Simulation summary

crystal; system; functional; Bader charge on the Sb atom [e]; Hirshfeld-partitioned spin magnetization on Sb [μB]; net magnetic moment (spin) [μB]; closest Sb–C distance [angstrom]
one Sb atom on free-standing graphene with a Stone-Wales defect; at the site where it adsorbs; r²SCAN+rVV10; 0.48; 0.91; 1; 2.27